Simulation summary

Formula	Space group	System	Functional	Remark	Average strain perpendicular to the loading direction [%]
trigonal MgCd2SeTe2	P3m1	under uniaxial strain of -1.6% in the [1-100] direction	PBEsol	-	0.567
TiRuIrAl	P4mm	+2% uniaxial strain along [110]	PBEsol	-	-0.478
rhombohedral Al2PAs	R3m	under uniaxial strain of +0.75% in the [11-20] direction	PBE	-	-0.184
La2MnCoSi2	P-4m2	+3.6% uniaxial strain along [110]	PBEsol	doubtful	-0.899
V3W4N7	P3m1	+0.8% uniaxial strain along [0001]	r2SCAN	-	-0.171
tetragonal Sr2TiRuO6	I4/m	under uniaxial strain of +1.5% in the [001] direction	PBEsol	-	-0.441
hexagonal ScFeGe	P-62m	under uniaxial strain of +0.8% in the [0001] direction	PBE	-	-0.243
GaAlAsSb	R3m	+1% uniaxial strain along [0001]	PBEsol	-	-0.199